crystal; system; theory; remark; molecular ΔE_ads (negative for binding) [eV]
bare W(110); "tetrakis(dimethylamido)hafnium adsorbed on a full inhibitor layer of butylsilane (bound by SiH3(nBu) → SiC4H11* + ½ H2; 4.7 per nm²), 1.48 nm² cell"; r2SCAN+rVV10; not checked against measurements; -0.62
a-HfO2 (6.7 OH/nm²); "(cyclopentadienyl)trimethoxohafnium adsorbed on a full inhibitor layer of aniline (bound by aniline + OH* → C6H6N* + H2O; 4.2 per nm²), cell footprint 1.19 nm²"; HSE06-D3(BJ)//r2SCAN+rVV10; "not checked against measurements; one patch of a glass that a learned potential made"; -0.74